{"formula": "Mg2SnSe3", "sg": "#71", "xc": "DFT (r2SCAN)", "transverse sound velocity vt of the polycrystalline aggregate [km s⁻¹]": 2.656, "elastic Debye temperature θD [K]": 308.7}
{"formula": "Ga2BP3", "sg": "#156", "xc": "DFT (r2SCAN)", "transverse sound velocity vt of the polycrystalline aggregate [km s⁻¹]": 4.184, "elastic Debye temperature θD [K]": 530.6}
{"formula": "VNb", "sg": "P21/m", "xc": "vdW-DF", "transverse sound velocity vt of the polycrystalline aggregate [km s⁻¹]": 1.819, "elastic Debye temperature θD [K]": 242.0, "measured": "Nb0.5V0.5 (alloy, Im-3m): Debye temperature = 305 K (calorimetric)"}
{"formula": "WTa", "sg": "#65", "xc": "DFT (r2SCAN)", "transverse sound velocity vt of the polycrystalline aggregate [km s⁻¹]": 2.007, "elastic Debye temperature θD [K]": 263.6}
{"formula": "diamond-cubic Ge", "xc": "PW91", "transverse sound velocity vt of the polycrystalline aggregate [km s⁻¹]": 2.897, "elastic Debye temperature θD [K]": 330.0, "measured": "transverse speed of sound = 3.207 km/s (cubic, 0 K), Debye temperature = 374 K (diamond, 300 K)"}
{"formula": "Ga4P2AsSb", "sg": "Pmm2", "xc": "DFT (PBE)", "transverse sound velocity vt of the polycrystalline aggregate [km s⁻¹]": 2.953, "elastic Debye temperature θD [K]": 339.4}
{"formula": "B2NP", "sg": "#160", "xc": "DFT (PBE)", "transverse sound velocity vt of the polycrystalline aggregate [km s⁻¹]": 7.743, "elastic Debye temperature θD [K]": 1224}
{"formula": "SiGe", "sg": "Pmma", "xc": "DFT (LDA)", "transverse sound velocity vt of the polycrystalline aggregate [km s⁻¹]": 3.775, "elastic Debye temperature θD [K]": 449.3}
{"formula": "SrMn2O4", "sg": "#15", "xc": "DFT (PBE)", "transverse sound velocity vt of the polycrystalline aggregate [km s⁻¹]": 2.892, "elastic Debye temperature θD [K]": 413.7}
{"formula": "In3GaP4", "sg": "#25", "xc": "DFT (PBEsol)", "transverse sound velocity vt of the polycrystalline aggregate [km s⁻¹]": 2.786, "elastic Debye temperature θD [K]": 320.5}
{"formula": "KMgHBr2", "sg": "#47", "xc": "DFT (PBEsol)", "transverse sound velocity vt of the polycrystalline aggregate [km s⁻¹]": 2.311, "elastic Debye temperature θD [K]": 269.6}
{"formula": "TaNbC2", "sg": "#25", "xc": "DFT (PBEsol)", "transverse sound velocity vt of the polycrystalline aggregate [km s⁻¹]": 3.408, "elastic Debye temperature θD [K]": 505.3}
{"formula": "C5Si", "sg": "#164", "xc": "DFT (PBEsol)", "transverse sound velocity vt of the polycrystalline aggregate [km s⁻¹]": 9.379, "elastic Debye temperature θD [K]": 1589}
{"formula": "ScInAlN3", "sg": "C2/c", "xc": "PET-OMAD-S (machine-learned potential)", "transverse sound velocity vt of the polycrystalline aggregate [km s⁻¹]": 4.540, "elastic Debye temperature θD [K]": 679.3}
{"formula": "HfNb", "sg": "#11", "xc": "vdW-DF", "transverse sound velocity vt of the polycrystalline aggregate [km s⁻¹]": 1.756, "elastic Debye temperature θD [K]": 214.7}
{"formula": "SrSnS2", "sg": "#14", "xc": "DFT (PBEsol)", "transverse sound velocity vt of the polycrystalline aggregate [km s⁻¹]": 2.085, "elastic Debye temperature θD [K]": 235.1}